## Pt₂Nb₂S₇Br in Cm, near pair
r2SCAN+D3(BJ) results
d_min(Br–Br): 3.445 Å